Computed values

When thermal ALD of CuAl on Al/Cu-terminated η2-CuAl(001) (axes b < c < a) from Cu(hfac)2, then AlI3, then H2 (doses: 10 Pa for 2 s then 100 Pa for 10 s then 100 Pa for 10 s, with 5 s purges, hfac: hexafluoroacetylacetonate) is calculated with a mean-field microkinetic model on RPBE//rev-vdW-DF2 (worse than guessing on published processes) (remark: this model missed its lab check; the precursor already loosens a ligand as it lands; the model has no sink for the precursor's carbon, so any that stays limits growth; saturation is unsure, as dense layers rebuild the surface; no growth of CuAl, with solid Al2O3 favoured; that may be false, as this functional puts deposition too far uphill; not yet steady), the net Al loading per cycle at T = 200 °C is -0.016 atoms/nm² and the net Cu loading per cycle at T = 200 °C is -0.015 atoms/nm².